formula & symmetry & system & functional & distance between the Al-O neighbours that the load stretches most (at 0% mean linear strain) [Å] & distance between the Al-O neighbours that the load stretches most (at 0.8% mean linear strain) [Å] & distance between the Al-O neighbours that the load stretches most (at 2% mean linear strain) [Å] & distance between the Al-O neighbours that the load stretches most (at 4% mean linear strain) [Å] & distance between the Al-O neighbours that the load stretches most (at 6% mean linear strain) [Å] & distance between the Al-O neighbours that the load stretches most (at 8% mean linear strain) [Å] \\
\hline
Al2O3 & R-3c & corundum-type structure, in hydrostatic tension & DFT (r2SCAN) & 1.855 & 1.870 & 1.893 & 1.931 & 1.968 & 2.007 \\